Computed values

Crystal & Symmetry & Functional & a-axis length [Å] & Cell parameter along the c axis [Å] \\
\hline
ScAgSe2 & P-421m & r²SCAN & 6.585 & 4.044 \\